Calculated properties

With ωB97X-D3(BJ), we obtain for gaseous BMe(OH2) (name: aqua(methyl)boron) a B Hirshfeld charge of 0.10 e, a Hirshfeld fragment charge of the CH3 ligand of 0.02 e and a Hirshfeld charge on the aqua ligand of -0.12 e. With ωB97X-D3(BJ), we obtain for gaseous BH2(OiPr) (name: isopropoxyborane) a B Hirshfeld charge of 0.18 e, a stockholder (Hirshfeld) charge on each H atom attached solely to the central B of -0.07 e and an OiPr Hirshfeld charge of -0.04 e.